At the r2SCAN level, La2BC2 (C2/m) shows a reflectance (450 nm) of 23 %, a reflectance (550 nm) of 21 %, a reflectance (633 nm) of 22 % and a reflectance (650 nm) of 22 %.
According to r2SCAN, PtAuGe₃ (C2/m, no. 12) has an absorption of a small sphere in water (400 to 700 nm) of 13 μm²/μm³ and an absorption of a small sphere in water (700 to 1350 nm) of 4.0 μm²/μm³.
At the r2SCAN level, KGd(SO4)2 (P-1) shows a magnetic moment of 0.58 μB/atom.
At the r2SCAN+rVV10 level, La2SI2 (R-3m) shows an interband ε2 (3 eV) of 2.5 and an interband ε2 (5 eV) of 5.5.
According to r2SCAN+rVV10, Rb₂PdSe₁₆ (P4̄b2, no. 117) has a mean Bader basin volume (Rb) of 31.6 Å³, a mean Bader basin volume (Pd) of 21.5 Å³ and a mean Bader basin volume (Se) of 29.3 Å³.
According to r2SCAN, TbCoC₂ (Amm2, no. 38) has a permittivity at 633 nm (ε1) of 5.1 and a permittivity at 633 nm (ε2) of 11.
According to r2SCAN, Ba2ZnN2 (I4/mmm) has a bulk modulus of 58 GPa.
According to r2SCAN, BaRh₂P₄ (I4/mmm, no. 139) has a colour CIELAB (L*) of 71, a colour CIELAB (a*) of 0.00, a colour CIELAB (b*) of 9 and a colour CIELAB (C*) of 9.
According to r2SCAN, Hf₆Fe₁₆Si₇ (Fm3̄m, no. 225) has a formation energy of -0.40 eV/atom.
At the r2SCAN+rVV10 level, Tl₃Y₂NpS₆ (C2/m, no. 12) shows a hole mass (at 2° from a) of 4.1 m_e, a hole mass (along b) of 5.9 m_e and a hole mass (at 2° from the normal to the ab plane) of 41 m_e.
At the r2SCAN level, V2Co4Ni3 (C2/m) shows a states at the Fermi level of 0.96 per eV per atom.
According to r2SCAN, CaAu₁₁Ga (C2/m, no. 12) has a resistivity times mean free path along worst axis of 20.7 ×10⁻¹⁶ Ω m².
At the r2SCAN level, BaAs2 (P21/c) shows a r2SCAN gap without the coupling of 0.63 eV.
At the r2SCAN level, CaTi₂Al₂₀ (Fd3̄m, no. 227) shows a volume of 16.9 Å³/atom.
According to r2SCAN with spin–orbit coupling, CsAu₂AsSe₄ (I222, no. 23) has a valence spin splitting of 50 meV, a valence spin splitting coefficient α of 0.32 eV Å, a conduction spin splitting of 8 meV and a conduction spin splitting coefficient α of 0.13 eV Å.
At the r2SCAN+rVV10 level, K₂AcNpTe₄ (P2/m, no. 10) shows a nearest neighbours (Np–Te) of 3.20 Å, a nearest neighbours (Ac–Te) of 3.31 Å and a nearest neighbours (K–Te) of 3.48 Å.
At the r2SCAN level, MgPd6Pt2 (P42/mnm) shows an electrons per atom (filled shells, Pd 4d) of 9.3, a band centre from the Fermi level (filled shells, Pd 4d) of -2.66 eV, an electrons per atom (filled shells, Pt 5d) of 9.1 and a band centre from the Fermi level (filled shells, Pt 5d) of -2.89 eV.
At the r2SCAN level, La7Ga3N2 (Cmmm) shows a reflectance (450 nm) of 50 %, a reflectance (550 nm) of 56 %, a reflectance (633 nm) of 58 % and a reflectance (650 nm) of 58 %.
According to r2SCAN+rVV10, magnesium indium telluride (MgIn₂Te₄) (I4̄2m, no. 121) has a formation energy of -0.60 eV/atom.
At the r2SCAN+U level, Cu₂VO₃(AsO₄) (Cm, no. 8) shows a Curie Weiss temperature of -23 K.
According to r2SCAN, LaY₃O₆ (C2, no. 5) has a distance to the next valence band of 0.03 eV.
At the r2SCAN level, TaPd₅Ag₂ (I4/mmm, no. 139) shows a states at the Fermi level of 0.34 per eV per atom.
According to r2SCAN, CaMn5P3 (Cmcm) has a plasma frequency of 1.87 eV, a rms Fermi velocity of 2.12 ×10⁵ m/s, a resistivity times mean free path of 32.3 ×10⁻¹⁶ Ω m², a lowest plasma frequency of 1.51 eV, a highest plasma frequency of 2.44 eV and a resistivity times mean free path along best axis of 20.1 ×10⁻¹⁶ Ω m².
At the r2SCAN+rVV10 level, CaSbS₂I (C2/m, no. 12) shows a band centre from the valence band top (filled shells, I 5p) of -1.33 eV.